First-principles data

| formula | symmetry | system | theory | result |
|---|---|---|---|---|
| RbInBr₄ | P2₁/c | - | PBEsol | formation energy from the elements -1.26 eV atom⁻¹ |
| Pb₆S₅Se(010) slab | C2/m | t_film = 6.3 Å | PBEsol | specific surface energy 0.65 J m⁻² |